First-principles data

Formula & Space group & Case & Theory & Remark & Result \\
\hline
Bi5 Fe2 O12 & P$\bar{1}$ & Se$_{O}$ defect (site 3 of 4), 1-in-24 replacement & r²SCAN & not the ground state; doubtful: the cells may differ in a second way, such as a distortion that only some of them made, so their differences needn't come from the stated change & average DOS within approximately ±0.4 eV of the Fermi level 0.106 states/eV per atom; spin polarization near E$_{F}$ -10.49 %; maximum local spin moment 3.168 Bohr magnetons \\
Mn1 Ta1 Ti1 & I4mm & - & LDA & doubtful: it includes the strain energy of another functional's geometry & enthalpy of formation -0.17 eV/atom \\
La3Y12Sc & P4/mmm & Gd substituting for La (site 2 of 2), 1 in 6 & PBEsol & - & energy of substitution -0.09 eV \\
Pt4AgZn5 & P4/mmm & - & HSE06 & - & theoretical band gap 0.00 eV \\
Al6 Cu3 Sr2 & P$\bar{6}$2m & (10$\bar{1}$0) slab, 13.4 Å slab & rev-vdW-DF2 & - & average DOS within approximately ±0.2 eV of the Fermi level 0.379 states/eV per atom \\
As2 Hf6 V1 & P$\bar{6}$2m & (10$\bar{1}$0) slab, 19.1 Å slab & TASK & - & E$_{vac}$ − E$_{F}$ 3.16 eV \\
As1 Cs2 P2 & C2/m & - & PET-OMat-S (machine-learned potential) & - & mean atomic volume 39.4 Å^3/atom \\
cubic Rb₂LiInF₆ & Fm3̄m, #225 & Rb-site K, 1 in 8 & r²SCAN & - & a-axis length 8.361 Å; average nearest-neighbor distance at the 12-coordinate dopant site 2.924 Å; volume change per atom -0.727 % \\
Br6 Cs2 Ge1 & Fm$\bar{3}$m & (110) slab, 3.8 Å slab & HSE06 & - & theoretical band gap 2.74 eV \\
Ga8 N1 P7 & R3 & P$_{Ga}^{×}$ defect (site 1 of 4), 32 atoms per supercell, pure elements as reference & r²SCAN+D3(BJ)-ATM & - & formation energy 1.68 eV \\
CsCl-type iron monoaluminide & - & W$_{Al}$ defect, 1-in-16 replacement & mBEEF & doubtful: it includes the strain energy of another functional's geometry & energy of substitution -0.99 eV \\
Pt3 Ta2 Ti3 & Cmmm & - & vdW-DF3-opt2 & - & average DOS within approximately ±0.4 eV of the Fermi level 1.029 states/eV per atom \\
Hf3 S5 Se3 Ti1 & Cm & 2D slab, 1-layer-thick film & PET-MAD-S 1.6+D3(BJ) (machine-learned potential) & doubtful & enthalpy of formation -1.60 eV/atom \\
Nb4C2SiGe & P-6m2 & (11-20) surface, 8.0 Å film & HISS & doubtful: it includes the strain energy of another functional's geometry & surface formation energy 2.66 J/m^2 \\
Fe3 Mn1 & P6$_{3}$/mmc & (0001) slab, 3.9 Å slab & r²SCAN & - & average DOS within approximately ±0.2 eV of the Fermi level 0.943 states/eV per atom; spin polarization near E$_{F}$ -66.53 %; maximum local spin moment 4.072 Bohr magnetons \\
Al6 As3 P1 Sb2 & P3m1 & Vac$_{Al}^{×}$ defect (site 5 of 6), 48-atom simulation cell & r²SCAN+D4 & doubtful & theoretical largest energy gap near the Fermi level 0.631 eV \\